First-principles data

| Crystal | System | Functional | Remark | Result |
|---|---|---|---|---|
| freestanding (100)-oriented Hf0.5Zr0.5O2 thin film 8 cation layers thick, cut from the ferroelectric orthorhombic Pca2_1 phase | polar c axis, alternating Hf/Zr planes, 2 × (O → 2 F) per 26 Å² surface cell on each side | r2SCAN+rVV10 | not checked against measurements | cation Bader charge averaged over cation layer 1 (layer 1 at the positive polar face) 2.76 e; cation Bader charge averaged over cation layer 2 (layer 1 at the positive polar face) 2.67 e; cation Bader charge averaged over cation layer 3 (layer 1 at the positive polar face) 2.67 e; cation Bader charge averaged over cation layer 4 (layer 1 at the positive polar face) 2.67 e; cation Bader charge averaged over cation layer 5 (layer 1 at the positive polar face) 2.67 e; cation Bader charge averaged over cation layer 6 (layer 1 at the positive polar face) 2.67 e |
| free-standing HfO2 slab (parent phase: antipolar orthorhombic Pbca, orientation: (210), cation layers: 8) | hkl relative to a 10.0 Å × 5.2 Å × 5.0 Å cell, unpassivated | r2SCAN+rVV10 | not checked against measurements | mean cation Bader charge QB in cation layer 1 from the surface, averaged over the upper and lower faces 2.57 e; mean cation Bader charge QB in cation layer 2 from the surface, averaged over the upper and lower faces 2.65 e; mean cation Bader charge QB in cation layer 3 from the surface, averaged over the upper and lower faces 2.66 e; mean cation Bader charge QB in cation layer 4 from the surface, averaged over the upper and lower faces 2.66 e |